Computed values

With r2SCAN, we obtain for V_O with NH added, near the amorphous Al₂O₃/amorphous In₃GaZn₂O₈ interface (0.4 Å from interface 1 on the amorphous In₃GaZn₂O₈ side) (remark: one site in one model; a metastable level in HSE06; the glass itself may hold the carrier; its depth differs with its charge; the same calculation in HSE06 missed its lab check) a trap energy ET − EV for the +2/+1 transition, with respect to the a-In₃GaZn₂O₈ valence band of 0.89 eV.
Calculations on near-interface C_O plus H in an a-HfO₂/a-In₃GaZn₂O₈ stack (2.5 Å from interface 1 on the amorphous In₃GaZn₂O₈ side) with TASK (remark: one site in one model; a metastable level in HSE06; the same calculation in HSE06 missed its lab check) yield a trap energy ET − EV for the 0/-1 transition, with respect to the a-In₃GaZn₂O₈ valence band of 1.01 eV.